Al6P5As [No. 25], neutral vacancy on the P sublattice (V_P) (site 2 of 3), supercell size: 24 atoms; GGA-PBE; avg. 1NN radial relaxation around the defect (+ outward, − inward): -0.188 Å; maximum change in position of a host atom: 0.409 Å
In5AlN6 [P3m1], neutral In vacancy (site 1 of 5), 36-atom cell; r²SCAN; avg. 1NN radial relaxation around the defect (+ outward, − inward): 0.207 Å; maximum change in position of a host atom: 0.213 Å
GaAlO3 [No. 1], neutral Ga-on-Al antisite defect (Ga_Al) (6-fold site), supercell size: 30 atoms; GGA-PBE; avg. 1NN radial relaxation around the defect (+ outward, − inward): 0.064 Å; maximum change in position of a host atom: 0.086 Å
Hf2ZrS3Se3 [P3m1], neutral Hf vacancy (next to 6 S), 36-atom cell; rev-vdW-DF2; avg. 1NN radial relaxation around the defect (+ outward, − inward): 0.009 Å; maximum change in position of a host atom: 0.096 Å
Bi2FeAlO6 [No. 146], neutral vacancy on the Bi sublattice (V_Bi) (site 2 of 2), supercell size: 40 atoms; GGA-PBEsol (remark: not the ground state); avg. 1NN radial relaxation around the defect (+ outward, − inward): 0.152 Å; maximum change in position of a host atom: 0.295 Å
Al5PAs4 [R3m], neutral As-on-Al antisite (site 3 of 5), 40-atom cell; GGA-PBEsol; avg. 1NN radial relaxation around the defect (+ outward, − inward): 0.124 Å; maximum change in position of a host atom: 0.142 Å
CdHg2Zn2Te5 [No. 8], neutral Hg-on-Zn antisite defect (Hg_Zn) (site 2 of 2), supercell size: 30 atoms; DFT-LDA; avg. 1NN radial relaxation around the defect (+ outward, − inward): 0.153 Å; maximum change in position of a host atom: 0.166 Å
ordered GaP0.4As0.6 [No. 8], neutral As-on-Ga antisite defect (As_Ga) (site 3 of 5), supercell size: 30 atoms; GGA-PBE; avg. 1NN radial relaxation around the defect (+ outward, − inward): 0.129 Å; maximum change in position of a host atom: 0.187 Å
ordered Sn0.2Si0.8C [No. 160], neutral C-on-Si antisite defect (C_Si) (site 3 of 4), supercell size: 40 atoms; GGA-PBEsol; avg. 1NN radial relaxation around the defect (+ outward, − inward): -0.195 Å; maximum change in position of a host atom: 0.255 Å
TaNb2Al9 [No. 71], neutral vacancy on the Al sublattice (V_Al) (site 4 of 4), supercell size: 36 atoms; r²SCAN; avg. 1NN radial relaxation around the defect (+ outward, − inward): -0.022 Å; maximum change in position of a host atom: 0.058 Å
Zr2SiGeO8 [No. 82], neutral vacancy on the Zr sublattice (V_Zr) (site 2 of 2), supercell size: 24 atoms; GGA-PBEsol; avg. 1NN radial relaxation around the defect (+ outward, − inward): 0.202 Å; maximum change in position of a host atom: 0.474 Å
W3MoSe8 [Pmm2], neutral Se vacancy (site 3 of 4), 24-atom cell; rev-vdW-DF2; avg. 1NN radial relaxation around the defect (+ outward, − inward): -0.081 Å; maximum change in position of a host atom: 0.100 Å